Calculated properties

- Ca2CuAu3Sn4 (space group P-4m2): r2SCAN unscreened plasma frequency 5.33 eV, square root of the mean-square Fermi velocity 8.38 ×10⁵ m/s, product of electrical resistivity ρ and carrier mean free path λ 15.0 ×10⁻¹⁶ Ω m², lowest free-carrier plasma energy 5.14 eV, maximum plasma frequency 5.42 eV, ρλ along the most favorable axis 14.1 ×10⁻¹⁶ Ω m²
- Mo2S2Te4W (space group P3m1): r2SCAN+rVV10 unscreened plasma frequency 0.38 eV, square root of the mean-square Fermi velocity 1.65 ×10⁵ m/s, product of electrical resistivity ρ and carrier mean free path λ 633 ×10⁻¹⁶ Ω m², lowest free-carrier plasma energy 0.01 eV, maximum plasma frequency 0.47 eV, ρλ along the most favorable axis 422 ×10⁻¹⁶ Ω m²